Simulation summary

## K3HoBi2Se6 (C2/m, monoclinic)
r2SCAN+rVV10 results
distance to the next valence band: 0.21 eV

## In2SiSeS2 (C2/m, monoclinic)
r2SCAN+rVV10 results
distance to the next valence band: 0.28 eV

## PbCdIn2Cl6 (P4mm, tetragonal)
r2SCAN+rVV10 results
distance to the next valence band: 0.29 eV

## C6H12PN3S (R3m)
r2SCAN+rVV10 results
distance to the next valence band: 0.00 eV

## Rb2RaBr4 (I-42d, tetragonal)
r2SCAN+rVV10 results
distance to the next valence band: 0.00 eV

## Ra3Bi2O6 (I4/mmm, tetragonal)
DFT-r2SCAN results
distance to the next valence band: 1.22 eV

## K2Li2ThS4 (C2/m)
DFT-r2SCAN results
distance to the next valence band: 0.03 eV

## KZn4(BO3)3 (P2/c, monoclinic)
DFT-r2SCAN results
distance to the next valence band: 0.00 eV

## Rb2TcH9 (P-62m)
DFT-r2SCAN results
distance to the next valence band: 0.00 eV

## AgCN4H4 (P-1, triclinic)
r2SCAN+rVV10 results
distance to the next valence band: 0.33 eV

## TbMoO4Br (P-1, triclinic)
DFT-r2SCAN results
distance to the next valence band: 0.65 eV

## Lu3TaO7 (Cmcm, orthorhombic)
DFT-r2SCAN results
distance to the next valence band: 0.07 eV

## TbCuS2 (P2_1/c, monoclinic)
DFT-r2SCAN results
distance to the next valence band: 0.00 eV

## Ba3In2O5Se (P4/mmm, tetragonal)
DFT-r2SCAN results
distance to the next valence band: 0.00 eV

## Hg2SnBr2 (R-3m, rhombohedral)
r2SCAN+rVV10 results
distance to the next valence band: 2.11 eV

## C9H14Cl6N2O4 (P2_1, monoclinic)
r2SCAN+rVV10 results
distance to the next valence band: 0.00 eV

## Na2InO2F (Pmmn, orthorhombic)
DFT-r2SCAN results
distance to the next valence band: 0.03 eV

## La2O2(O2) (Amm2, orthorhombic)
DFT-r2SCAN results
distance to the next valence band: 0.63 eV

## PaOSeI (R3m, rhombohedral)
r2SCAN+rVV10 results
distance to the next valence band: 0.00 eV

## KCaP (P4/nmm, tetragonal)
r2SCAN+rVV10 results
distance to the next valence band: 0.00 eV

## AgCoSe2 (R3m, rhombohedral)
DFT-r2SCAN results
distance to the next valence band: 0.00 eV

## BaLaScO4 (I4mm, tetragonal)
DFT-r2SCAN results
distance to the next valence band: 0.08 eV

## CuScSnSe3 (Cmcm, orthorhombic)
DFT-r2SCAN results
distance to the next valence band: 0.00 eV

## K2CaThO4 (P2/m, monoclinic)
DFT-r2SCAN results
distance to the next valence band: 0.41 eV